Calculated properties

We ran r2SCAN meta-GGA on the La3NiSi3 (010) surface [Imm2] (8.7 Å slab) and found that its mean distance to the nearest neighbour is 2.633 Å, its distance between the film's outermost nuclei is 6.969 Å and its shortest distance between two atoms is 2.250 Å.

When the (001) surface of MoCo2 [Cmcm] (8.2 Å film) is calculated with HSE06 hybrid DFT, the net moment is 0.96 μB per atom.

We ran N12-SX on the (010) surface of Sr2ZnNAs [P21/m] (6.0 Å film) and found that its ionization potential is 3.70 eV.

We ran DFT (PBEsol) on the O8SrV3 (100) surface [C2/m] (12.9 Å slab) and found that its surface energy is 1.08 J/m².

When ordered Ba2.5Ca0.5Mg2 [P4/mmm] is calculated with DFT (PBEsol), the density of states within about 0.2 eV of the Fermi level is 1.060 states/eV per atom.

We ran MVS on Na_Cd in CdPb3S2Te2 [Pm] (1 out of 4) and found that its theoretical widest gap near the Fermi level is 0.858 eV and its theoretical gap between filled and empty levels is 0.000 eV.

When Ti_Ru (q = 0) (next to 8 Ti) in Al2IrRu3Ti2 [P4/mmm] (simulation box of 32 atoms) is calculated with DFT-LDA, the density of states within about 0.4 eV of the Fermi level is 0.482 states/eV per atom.

When ordered Ga0.75Al0.25P0.25As0.75 [Pmm2] is calculated with r2SCAN meta-GGA, the volume is 22.1 Å³ per atom.

When Sn_Sb in AgFr5Sb2 [R-3m] (1 out of 8) is calculated with mTASK, the net spin moment of the cell is 1 μB and the largest spin moment on one atom is 0.265 μB.

When V_Pd (q = 0) in BCuPd3Sr [P6/mmm] (simulation box of 36 atoms) is calculated with BEEF-vdW, the density of states within about 0.4 eV of the Fermi level is 0.320 states/eV per atom.

When V_Ni (q = 0) in NbNi2 [I4/mmm] (Ni-rich limit, 27-atom supercell) is calculated with MACE-MPA-0 (machine-learned potential), the defect formation energy is 1.79 eV.

We ran r²SCAN+D3(BJ)-ATM on Cd_Ga (site 1 of 2) in GaInN3Sc [C2/m] (1 out of 4) and found that its theoretical widest gap near the Fermi level is 1.642 eV and its theoretical gap between filled and empty levels is 0.000 eV.

When the GeNbTi (001) surface [I4/mmm] (14.2 Å slab) is calculated with DFT (PBEsol), the work function is 3.68 eV.

We ran HSE06+D3(BJ) on sulphotsumoite (Bi3STe2) and found that its theoretical gap between filled and empty levels is 0.038 eV.

When the ordered Hf0.5Ti0.5Te2 (110) surface [Imma] (8.3 Å slab) is calculated with r2SCAN meta-GGA, the surface energy is 0.36 J/m².

When Si_In in CuHg2InS4 [Pmn2_1] (1 out of 4) is calculated with HSE06 hybrid DFT (remark: doubtful: it includes the strain energy of another functional's geometry), the substitution energy is 1.30 eV.

When the AuPSr (100) surface [Cmc2_1] (12.0 Å slab) is calculated with HSE06 hybrid DFT, the theoretical band gap is 1.06 eV.

When a (110) thin film of Co2MgNb (thickness of about 11 Å, with substitution of the outermost Mg by Ga) is calculated with DFT (PBEsol), the mean distance to the nearest neighbour is 2.481 Å, the height between the outermost atoms is 8.537 Å and the distance from a replaced site to the nearest atom of the rest of the film is 2.560 Å.

We ran r2SCAN meta-GGA on the Ni2RuW (100) surface [I4/mmm] (5.4 Å slab) and found that its density of states within about 0.2 eV of the Fermi level is 1.295 states/eV per atom.

When ordered Ta0.5Nb0.5N [Imm2] is calculated with DFT (PBEsol), the energy of formation is -1.34 eV per atom.

We ran WC on a two-dimensional (2D) nanosheet of SSe3Sn3 and found that its ionization potential is 4.98 eV.

When the (110) surface of Ca5Pd4Ag [P4/mmm] (9.9 Å film) is calculated with DFT (PBEsol), the density of states within about 0.2 eV of the Fermi level is 0.363 states/eV per atom.

We ran DFT (PBEsol) on S_Ni (q = 0) in AgNiS4 [P2/c] (simulation box of 24 atoms) and found that its density of states within about 0.4 eV of the Fermi level is 0.504 states/eV per atom.

We ran evGW0@r²SCAN on C_S (site 3 of 3) in Cu2HgS4Si [Pmn2_1] (12.5% C doping) and found that its theoretical widest gap near the Fermi level is 0.954 eV and its theoretical gap between filled and empty levels is 0.954 eV.